Computed values

monoclinic MgCd₄ZnS₆ (Pm), V_Cd⁰ defect (site 2 of 4), 24-atom supercell
functional: GGA-PBEsol
remark: doubtful
cell spin magnetic moment: 0.297 μ_B
maximum local spin moment: 0.073 μ_B

Y7CoI12 (R-3), neutral I vacancy (site 1 of 2), 40-atom cell
functional: GGA-PBEsol
remark: doubtful
cell spin magnetic moment: 0.020 μ_B
maximum local spin moment: 0.107 μ_B

monoclinic Hf₂ZrVS₈ (P2/m), Cl_S defect (next to 2 Hf and 1 V), 1 in every 16 substituted
functional: HISS
cell spin magnetic moment: 3 μ_B
maximum local spin moment: 1.842 μ_B

Cs2ScTlI6 (R-3), Se substituting for I, 1 in 18
functional: PBEsol+SOC
cell spin magnetic moment: 1.008 μ_B
maximum local spin moment: 0.304 μ_B
largest magnitude of the atomic orbital moment μ_L: 0.026 μ_B

monoclinic RbFeSe₂ (C2/c), V_Se⁰ defect, 32-atom supercell
functional: r2SCAN+rVV10
cell spin magnetic moment: 0.000 μ_B
maximum local spin moment: 3.449 μ_B

triclinic HFeO₂ (P1), V_O⁰ defect (site 3 of 4), 32-atom supercell
functional: r2SCAN+rVV10
cell spin magnetic moment: 0.000 μ_B
maximum local spin moment: 3.951 μ_B

tetragonal Ra₂TeF₂ (I4/mmm), Sb_Te defect, 1 in every 5 substituted
functional: LDA
cell spin magnetic moment: 1 μ_B
maximum local spin moment: 0.506 μ_B

orthorhombic GeCu₂O₄ (Fddd), W_Cu defect, 1 in every 8 substituted
functional: r²SCAN
remark: doubtful: the moment doesn't fit the electron count, so bands are partly filled on this k-mesh
cell spin magnetic moment: 1.231 μ_B
maximum local spin moment: 0.668 μ_B

rhombohedral β-CuCNS, Ru_Cu defect, 1 in every 8 substituted
functional: MS0
cell spin magnetic moment: 2.999 μ_B
maximum local spin moment: 1.967 μ_B

trigonal TiSn₃S₈ (P3m1), Cl_S defect (site 7 of 8), 1 in every 24 substituted
functional: rVV10
remark: doubtful: the moment doesn't fit the electron count, so bands are partly filled on this k-mesh
cell spin magnetic moment: 0.546 μ_B
maximum local spin moment: 0.060 μ_B

SnSi3 (P-4m2), neutral Si vacancy (site 3 of 5), 24-atom cell
functional: BLYP
remark: doubtful
cell spin magnetic moment: 0.097 μ_B

BaNi4O8 (R-3m), Co substituting for Ni (site 1 of 2), 6.25% Co
functional: HSE
cell spin magnetic moment: 7 μ_B
maximum local spin moment: 1.666 μ_B

half-Heusler TiPtGe (F4̄3m), Mo_Pt defect, 1 in every 8 substituted
functional: r²SCAN
cell spin magnetic moment: 4 μ_B
maximum local spin moment: 0.761 μ_B

monoclinic ordered Hf₀.₅Ti₀.₅GeO₄ (Cm), Geᵢ⁰ defect, 36-atom supercell
functional: GGA-PBEsol
cell spin magnetic moment: 2 μ_B
maximum local spin moment: 0.493 μ_B

orthorhombic Cu₂ZnSiS₂Te₂ (Fmm2), Cl_S defect, 1 in every 8 substituted
functional: r2SCAN+D4
cell spin magnetic moment: 1 μ_B
maximum local spin moment: 0.217 μ_B

tetragonal americium oxychloride (P4/nmm), I_Cl defect, 1 in every 8 substituted
functional: LDA+U
cell spin magnetic moment: 48 μ_B
maximum local spin moment: 5.349 μ_B